Calculations on neutral vanadium on the Ta site (site 2 of 2) in Ta3VN4 (tantalum vanadium nitride) (P-6m2, no. 187) (relative to the pure elements, supercell of 32 atoms) with r2SCAN+rVV10 (remark: doubtful: it includes the strain energy of another functional's geometry) yield a defect formation energy of 0.08 eV.

With r2SCAN meta-GGA, we obtain for a (100)-oriented surface of Au-Cu-In compound AuCu2In4 (C2/m, no. 12) (d_slab = 10.7 Å) a calculated band gap of 0.00 eV.

Calculations on neutral As on the In site (site 4 of 4) in In6PAs5 (R3, no. 146) (relative to the pure elements, supercell of 48 atoms) with r2SCAN+D4 (remark: doubtful: it includes the strain energy of another functional's geometry) yield a defect formation energy of 2.03 eV.

With DFT (PBEsol), we obtain for the (010) surface of Sc2PtPdGa4 (Amm2) (4.2 Å film) a surface energy of 1.56 J/m².

With optB88-vdW, we obtain for the Ca-Pt-In compound Ca3Pt2In3 (P-62m, no. 189) (remark: doubtful: it includes the strain energy of another functional's geometry) an energy of formation of -0.72 eV per atom.

With GW (G0W0@r2SCAN), we obtain for a neutral O vacancy (next to 1 Mg and 1 Ta) in Ba3MgTaNbO9 (P3m1, no. 156) (calculated in a cell of 30 atoms) a calculated widest gap near the Fermi level of 2.476 eV.

Calculations on a (110)-oriented surface of Ta-Pd-Zn compound TaPdZn2 (P4/mmm, no. 123) (d_slab = 6.1 Å) with r2SCAN meta-GGA yield a mean distance to the nearest neighbour of 2.601 Å, a distance between the film's outermost nuclei of 4.252 Å and a shortest distance between two atoms of 2.532 Å.

With SevenNet-l3i5 (machine-learned potential), we obtain for the Au-Cu-Mg compound AuCu4Mg4 (I4/mmm, no. 139) a volume of 15.8 Å³ per atom.

Calculations on zinc-blende AlAs (F-43m) with PBEsol+D3 yield a calculated widest gap near the Fermi level of 1.396 eV and a calculated gap between filled and empty levels of 1.396 eV. Measurements on it find a band gap of 2.16 eV (cubic, indirect).

With SevenNet-0 (machine-learned potential), we obtain for Ga7P2As3Sb2 (R3m, no. 160) an energy of formation of -0.28 eV per atom.

Calculations on a neutral H vacancy in a sheet of H2Cd2O3 (calculated in a cell of 28 atoms) with HSE06 hybrid DFT yield a calculated widest gap near the Fermi level of 1.148 eV, a calculated gap between filled and empty levels of 1.118 eV, a net spin moment of the cell of 1 μB and a largest spin moment on one atom of 0.778 μB.

With optB86b-vdW, we obtain for the La-Y-In-Ga compound LaYInGa (F-43m, no. 216) (remark: doubtful: it includes the strain energy of another functional's geometry) an energy of formation of -0.55 eV per atom.

With DFT (PBEsol), we obtain for a (100)-oriented surface of ordered ZnSe0.2Te0.8 (I-4m2, no. 119) (d_slab = 8.5 Å) a calculated smallest direct gap of 1.629 eV.

Calculations on a neutral Al-on-Pt antisite (site 2 of 3) in Y2Pt4Al3Ge (P-4m2) (30-atom cell, from the pure elements) with r2SCAN meta-GGA yield a defect formation energy of 1.47 eV.

Calculations on CaMg3F8 (Immm) with HSE06 hybrid DFT yield a calculated band gap of 9.08 eV.

With WC, we obtain for Si substituting for In in Ag5ZnIn (P4/mmm) (1 in 4) a density of states within about 0.4 eV of the Fermi level of 0.330 states/eV per atom.